Simulation summary

formula	space group	theory	electron effective mass [electron masses]
CaSr₂B₆O₁₂	R3̄	WC	0.55